PBEsol ΔSCF on r²SCAN+rVV10 geometries gives a surface Hf atom (bonded to 6 O, and to Cl of the adsorbate; 1.6 Å below the adsorbate-free surface's top heavy atom; one of 2 alike) beside intact adsorbed AlCl3 on hydroxylated m-HfO2(-111) with terminal and bridging OH coverages of 2.3 and 2.3 nm⁻² (adsorption density 0.76 nm⁻²) (remark: its lab check passed, but had no case like this; less sure for a transition metal in a compound) a XPS chemical shift of Hf 4f7/2 from the substrate component of 0.20 eV.